compound	symmetry	system	theory	remark	result
CdHg2ZnTe4	P-4m2	-	r2SCAN+rVV10+SOC	-	computed band gap 0.16 eV
VRuTaO6	P42nm	-	r²SCAN	doubtful	volume per atom 10.7 Å³/atom
SrSb3	C2/m	-	PBEsol	without LO-TO splitting	maximum zone-center phonon frequency (no LO-TO splitting) 166 cm-1
SrPbTeO6	P312	-	optB86b-vdW	-	ΔHf -1.68 eV per atom
Ca4GeTe5	I4	-	PBEsol	-	ΘD (elastic) 243.1 K
RuRh3	Pmmm	-	HSE06	doubtful: it includes the strain energy of another functional's geometry	ΔHf 0.03 eV per atom
CdZn2O3	P31m	same cell size and shape as MgZn2O3	r²SCAN	-	mean nearest-neighbour distance 1.930 Å; average distance from the Cd site to its 4 nearest neighbors 2.104 Å
TiPdNiAl	F-43m	-	PBEsol	-	DOS within ~0.2 eV of EF 0.856 states/eV per atom; average Fermi velocity 2.928 10⁵ m/s; arithmetic mean of the Voigt and Reuss shear moduli 45.66 GPa; VRH Young's modulus 126.1 GPa; second-order elastic constant C11 203.4 GPa; second-order elastic constant C12 162.9 GPa
SrPt3Si2	P6/mmm	same cell size and shape as SrPt3Ga2	rSCAN	-	DOS within ~0.2 eV of EF 0.569 states/eV per atom
Be2ZnHgS4	P-42m	ε_biax = -0.5% in the (001) plane	r²SCAN	without LO-TO splitting	maximum zone-center phonon frequency (no LO-TO splitting) 541 cm-1
Ca2AuO2Cl	R-3m	-	PET-MAD-S 1.6 (machine-learned potential)	-	second-order elastic constant C44 16.70 GPa; Poisson's ratio (Hill) 0.341; isotropic aggregate VP 4.316 km/s; aggregate shear-wave velocity VS 2.121 km/s; ΘD (elastic) 265.7 K
Al2Ge2O7	C2/m	-	WC	doubtful: it includes the strain energy of another functional's geometry	ΔHf -2.21 eV per atom
In3GaSe3S	R3m	at a pressure of 3 GPa	HSE06+D3(BJ)	without LO-TO splitting	maximum zone-center phonon frequency (no LO-TO splitting) 302 cm-1
LiVCoAl	F-43m	-	r²SCAN	-	hole conductivity effective mass (directional harmonic mean) 0.433 mₑ
HfZr2Zn3Al6	C2/m	-	PBEsol	-	DOS within ~0.4 eV of EF 0.269 states/eV per atom; arithmetic mean of the Voigt and Reuss shear moduli 83.95 GPa; VRH Young's modulus 201.9 GPa; maximum phonon frequency at Γ (simulation cell) 353.0 cm-1; formation energy referenced to the P4/mmm phases of HfZnAl2 and ZrZnAl2 0.054 meV/atom; Poisson's ratio (Hill) 0.203
NaAg3HfS4	P-43m	-	MACE-MPA-0 (machine-learned potential)	-	bulk modulus 32 GPa
TeSe3O8	Ama2	-	r2SCAN+D3(BJ)	-	maximum phonon frequency at Γ (simulation cell) 910.2 cm-1
Cs2Pb2I2Cl3Br	Amm2	+3.6% shear strain between [100] and [001]	SG4	-	computed minimum direct band gap 1.608 eV
ZnAlBiS	R3m	-	HSE06	-	computed band gap 0.00 eV
RbInAsH	P3m1	-	PBEsol	-	bulk modulus 28 GPa
NaLiGa2Se4	I-4	-	r²SCAN	-	ΔHf -1.02 eV per atom
TaCo2B2	I4/mmm	-	HSE03	-	DOS within ~0.2 eV of EF 0.359 states/eV per atom; arithmetic mean of the Voigt and Reuss shear moduli 214.0 GPa; VRH Young's modulus 525.3 GPa; second-order elastic constant C11 543.8 GPa; second-order elastic constant C12 221.1 GPa; second-order elastic constant C13 194.6 GPa
TiRhCu4	F-43m	-	PET-OMAD-S (machine-learned potential)	-	ΔHf -0.18 eV per atom
LaAgOSe	P4/nmm	+2% uniaxial deformation along [001], cell otherwise fixed	r²SCAN	-	E_strain 2.150 meV/atom; uniaxial stress σ (positive in tension) 1.695 GPa
PbSiGe2	C2/m	uniaxial strain ∥ [010]: +3%	PBEsol	without LO-TO splitting	maximum zone-center phonon frequency (no LO-TO splitting) 360 cm-1
HfPd6Zn	P4/mmm	ε_biax = +1.5% in the (001) plane	r²SCAN	-	DOS within ~0.2 eV of EF 0.703 states/eV per atom; E_strain 2.380 meV/atom; average in-plane normal stress (+ tensile, − compressive) 1.804 GPa
Na2ScInBr6	R3	-	r²SCAN	-	lowest zone-center optical phonon frequency (negative if imaginary) 37.32 cm-1; direction-averaged optical dielectric constant 3.680; mean long-wavelength refractive index 1.918
TiPtCu2	I4/mmm	-	HISS+SOC	-	computed band gap 0.00 eV
Al3AsSb2	P3m1	-	PET-OMAD-S (machine-learned potential)	-	ΔHf -0.19 eV per atom
Sn5Ge4Si3	Cm	-	PET-OMat-S (machine-learned potential)	-	arithmetic mean of the Voigt and Reuss shear moduli 29.11 GPa; VRH Young's modulus 72.87 GPa; Poisson's ratio (Hill) 0.252; estimated Vickers hardness (empirical correlation) 4.395 GPa; isotropic aggregate VP 4.274 km/s; aggregate shear-wave velocity VS 2.462 km/s
CsSnFBr2	P21/m	-	HSE06	-	ΔHf -1.76 eV per atom
BaAgCuSi	R3m	-	PET-MAD-S 1.6 (machine-learned potential)	-	volume per atom 23.3 Å³/atom